Calculations on a Ga atom (bonded to 4 O at 1.84 to 1.90 Å) in amorphous InGaZnO_x (In/Ga/Zn molar ratio 2/2/1) (non-defective cell, melt-quench realization 8) with r2SCAN with semicore states (remark: such values missed their lab check; a learned potential made the glass; the sign means little, as η is near 1) yield a ⁷¹Ga quadrupolar coupling constant C_Q of 10.9 MHz.

With ωB97M-V//PBE0-D3(BJ), we obtain for the gas-phase reaction [Mg(acac)2]2 → 2 Mg(acac)2 (acac: acetylacetonato) (remark: not checked against measurements) a 298 K dissociation enthalpy of 127.5 kJ/mol, a reaction Gibbs energy, ΔrG, at T = 298 K and p = 1 bar of 69 kJ/mol, a reaction Gibbs energy, ΔrG, at T = 500 K and p = 1 bar of 28 kJ/mol and a reaction Gibbs energy, ΔrG, at T = 700 K and p = 1 bar of -12 kJ/mol.

With rev-vdW-DF2 on r2SCAN+rVV10 geometries, we obtain for the reaction La-O + NH3 → La-NH2 + H-O of one molecule with one La-O bond in amorphous LaAlO3 (at one 2.59 Å bond picked as typical, with the attacked La bonded to 7 O, and the leaving O to 1 Al and 3 La at angles of 92°, 99° and 102° to the bond) (remark: not checked against measurements; a learned potential made the glass; other bonds change too; the search is unsure in glasses with a metal) a relative energy ΔE of the reactant complex (free gas + empty glass = 0) of 0.41 eV.

With r2SCAN, we obtain for an In atom (with a share of the trapped electrons; neighbours O at 2.06, 2.20 and 2.25 Å; nearest metal Zn at 2.48 Å; 4.01 Å from the defect) at interstitial H (charge -1; as a hydroxyl; nearest metals Zn at 2.2 Å, Zn at 2.4 Å, In at 2.8 Å, Ga at 2.9 Å and Zn at 3.1 Å) in amorphous InGaZnO4 (remark: a learned potential made the glass; metals trap two of the electrons, and in HSE06 such forms are almost never as stable as charge +1; includes a lasting rearrangement of the glass) an additional s electron count in the atom's sphere compared with its defect-free value of 0.19.